r²SCAN run on zinc-blende BP, Mn interstitial finished: Q_Bader(Mn), q = +2 = 0.93 e, Q_Bader(Mn), q = -1 = 0.45 e
r²SCAN run on Ga3AlP4 (No. 215), Mn atom occupying an Al lattice site, an ordered alloy finished: Q_Bader(Mn), q = +1 = 0.98 e, Q_Bader(Mn), q = 0 = 1.01 e, Q_Bader(Mn), q = -1 = 1.00 e
r²SCAN run on CuAu-ordered GaAlAs2, Mn atom occupying an Al lattice site, an ordered alloy finished: Q_Bader(Mn), q = +1 = 0.93 e, Q_Bader(Mn), q = 0 = 0.94 e, Q_Bader(Mn), q = -1 = 0.94 e
r2SCAN+rVV10 run on MnCl2(10-14) slab, top Mn atom (originally bonded to 5 Cl) carrying 2 OiPr (the surface has 2 Cl fewer), 1.58 nm² cell finished: Bader partial charge on the manganese atom = 1.46 e, sum of the Bader charges of the ligands = -1.40 e, outward movement of the Mn atom = 0.01 Å, shortest Mn–surface bond length = 2.42 Å, number of bonds still linking the Mn atom to the surface = 2